Zn₂P₃Cl (No. 15) by r2SCAN => mean Bader effective charge QB of Zn 0.79 e, mean Bader effective charge QB of P -0.30 e, mean Bader effective charge QB of Cl -0.68 e
GaYI (No. 164) by r2SCAN+rVV10 => interband contribution to ε2 at 3 eV 7.2, interband contribution to ε2 at 5 eV 5.3